First-principles data

HSE06 + transition-state theory with a kT/h prefactor run on oxygen vacancy near the a-HfO2/a-SiO2 interface, 5.4 Å into the amorphous SiO2 from interface 1, total charge 0, reaction: Si-Si + H2 → Si-H + H-Si (remark: one path at one site in one model; not checked against measurements) finished: common logarithm of the forward rate coefficient in s⁻¹, with zero-point correction, at 125 °C = -31.0, common logarithm of the forward rate coefficient in s⁻¹, with zero-point correction, at 400 °C = -12.9
GGA-PBEsol run on polar orthorhombic (Pca21) ZrO2 with Ga on 6.25% of the cation sites and compensating vacancies on 1.56% of the O sites, (001) film at +1% biaxial strain, one quasi-random Zr30Ga2O63 cell, single domain, axis 1 the long one and 3 along the polarization as counted from fluorite (remark: not checked against measurements) finished: elastic stiffness C44 = 66 GPa, elastic stiffness C55 = 50 GPa, elastic stiffness C66 = 84 GPa
RPBE//rev-vdW-DF2 run on reaction Mo(cyclo[C(CH2)CHCHCHCHCH])(PhMe)* → Mo(PhMe)* + cyclo[C(CH2)CHCHCHCHCH]* on Mo(110) (remark: this method puts whole depositions too far uphill) finished: ΔE of reaction with adsorbates at infinite separation = -0.74 eV
PBE0-D3(BJ)/SMD//B3LYP-D4 run on the aqueous cleavage of the Si-N bond of Si(NHSiH3)2F-NHSiH3 (a cluster model of silicon nitride) by water (helped by ethylenediamine), 3 further explicit waters, etchant at 1 mol/L, associative path (remark: this method missed its lab check; ωB97M-V's Si-N barriers are far below those from measured etch rates) finished: overall free-energy barrier ΔG‡ (25 °C, largest climb from the reactants or any earlier minimum) = 48.6 kJ/mol, log10 of the pseudo-first-order Eyring rate constant per bond in s⁻¹ at 25 °C and 1 mol/L etchant = 4.3
r²SCAN run on an O vacancy in a stack of amorphous HfO2 between Ti3AlC(001) electrodes, 7.0 Å from the electrode's outer plane at interface 1, in the amorphous HfO2, at a site bonded to 4 Hf, 7.2×10¹³ per cm² (remark: one site in one model; the oxide holds a little charge at the Fermi level) finished: charge state at the electrode Fermi level = 0.00 e
rev-vdW-DF2 run on B3Nb2 (Cmcm, No. 63) (remark: not checked against measurements) finished: temperature-dependent free energy of formation evaluated at 200 °C in the harmonic approximation = -0.774 eV atom⁻¹, temperature-dependent free energy of formation evaluated at 300 °C in the harmonic approximation = -0.771 eV atom⁻¹, temperature-dependent free energy of formation evaluated at 400 °C in the harmonic approximation = -0.768 eV atom⁻¹
rev-vdW-DF2 on r2SCAN+rVV10 geometries run on SiO2 (amorphous, low density), one Cl2 molecule, at the bottleneck of one simulation cell, within a ring of 10 Si and 10 O, centered 2.78 Å from the nearest atom of the unperturbed glass, shortest contact Cl···O 2.86 Å (remark: not checked against measurements; the glass is a bond-switching model) finished: overall permeation barrier along the optimal minimum-energy path (MEP) through the glass, referenced to the isolated gas species = -0.01 eV, energy barrier for diffusion along the easiest path through the glass (highest point minus lowest-energy site) = 0.47 eV
HSE06+rVV10 on r2SCAN+rVV10 geometries run on one In atom on a free-standing 1H-MoSe2 monolayer with a top-bottom Se vacancy pair at the closest possible separation (remark: not checked against measurements; the top is a crossing of two electronic states) finished: permeation barrier across the sheet, referenced to the landing site = 2.35 eV